First-principles data

formula; system; theory; spontaneous polarization (half the charge switched along c) [μC/cm²]
wurtzite-structure Al₀.₇₅Sc₀.₂₅N with 6.25% anion-site occupancy by oxygen and 2.08% charge-compensating metal-site vacancies; (0001) thin film, in-plane biaxial strain +2%, one Al₃₅Sc₁₂N₄₅O₃ quasirandom supercell, homogeneous ferroelectric switching along the path through the planar h-BN-like configuration; LDA; 99.2